The (0001) facet of EuCd2As2 in P-3m1 (film thickness 21.8 Å) was studied in PBE, where its E_vac − E_F equals 3.36 eV. Within PBE0@PBE, the (11-20) surface of CdZnS2 in P3m1 (7.9 Å film) is found to have a VBM depth below vacuum of 7.25 eV.